(010)-oriented C3H12NNaO8P2 surface in P-1, triclinic, top layer O, then H, from the bulk band edges by DFT-HSE06 → ionisation energy 7.85 eV
ZrO2 in P42/nmc, interstitial Na by r²SCAN with HSE06 band edges (remark: further charges may be stable) → unpaired-electron count n_unp at a net charge of +1 0.00, unpaired-electron count n_unp at a net charge of 0 1
(100)-oriented Ba2Sc2O5 surface in Pbam, orthorhombic, top layer O, then BaSc and O, from the bulk band edges by DFT-r2SCAN → ionisation energy 4.18 eV
Dy2ZnS4 in Pnma, Dy on Zn's site, in the growth that favours it most by r²SCAN with HSE06 band edges → defect formation enthalpy with the Fermi energy at midgap 0.62 eV
(110)-oriented La2Rh2In surface in P4/mbm, tetragonal, top layer La, then 2 In by DFT-r2SCAN → work function 2.85 eV
Ni0.917Ca0.083Nb2O6 in Pbcn, orthorhombic, randomly mixed alloy by r²SCAN+U → mean abs. μ_spin in Ni spheres 1.71 μB
α-quartz SiO2 in P3_221, trigonal, (C_O + Zr_Si) complex by DFT-r2SCAN (remark: the host may rearrange around C_O–Zr_Si(+1)) → E_bind ((C_O-Zr_Si)• formed from C_O• + Zr_Si×, isolated defects minus complex) 1.06 eV
Li2ReCl6 in R-3, rhombohedral by r²SCAN+rVV10 → exfoliation energy per unit area 12.2 meV Å⁻², per-atom exfoliation energy 45 meV atom⁻¹, monolayer ionization energy 7.06 eV
(10-11)-oriented Sc4IrZnGa2 surface in R-3m, rhombohedral, top layer Zn, then Sc by DFT-r2SCAN → work function 3.94 eV
(010)-oriented BaAl2Si2 surface in Cmcm, orthorhombic, top layer Ba, then 2 Al by DFT-r2SCAN → displacement of surface barium atoms away from the middle of the slab -0.15 angstrom
(102)-oriented PrZnSbO surface in P4/nmm, tetragonal, top layer ZnO, then Sb, from the bulk band edges by DFT-HSE06 (remark: 4f levels left out) → EA 3.17 eV
GaAlP2 in P-4m2, tetragonal, Ni_Ga by r²SCAN with HSE06 band edges → 0–0 transition energy for electron capture starting from charge state 0 1.33 eV, dFC (electron capture, initial charge state 0) 0.28 eV, ⟨ħω⟩ (e⁻ capture, initial q = 0) 29 meV, lower limit of the Huang-Rhys parameter for electron capture at q = 0 9.8, classical NMP barrier (e⁻ capture, initial charge state 0) 0.96 eV, emission peak energy for radiative electron capture in charge state 0 1.04 eV
β-Ga2O3 in C2/m, Li on Ga's site next to Sn on Ga's site by DFT-r2SCAN → E_bind ((Li_Ga-Sn_Ga)•• formed from Li_Ga• + Sn_Ga•, isolated defects minus complex) -0.07 eV, E_bind ((Li_Ga-Sn_Ga)• formed from Li_Ga× + Sn_Ga•, isolated defects minus complex) 0.24 eV, E_bind ((Li_Ga-Sn_Ga)× formed from Li_Ga′ + Sn_Ga•, isolated defects minus complex) 0.59 eV, E_bind ((Li_Ga-Sn_Ga)′ formed from Li_Ga′′ + Sn_Ga•, isolated defects minus complex) 0.97 eV
(0001)-oriented ZnSbAsO6 surface in P-31c, trigonal, top layer a half layer of Zn, then 3 O by DFT-r2SCAN → filled surface-state position with respect to the VB maximum 0.12 eV, azimuthally averaged tensile surface stress -2.7 N/m
YScN2 in P4/mmm, (100) surface, ending in half a plane of YN over ScN by DFT-r2SCAN → azimuthally averaged tensile surface stress 0.6 N/m
ZrCr2 in I41/amd, (101) surface, ending in half a plane of Cr over Zr by DFT-r2SCAN → work function 3.15 eV